First-principles data

Pt replacing Pd in delafossite PdCoO2 (space group R-3m, no. 166) (14.3% Pt-doped) was studied in HISS, where its density of states within about 0.4 eV of the Fermi level equals 0.071 states/eV per atom.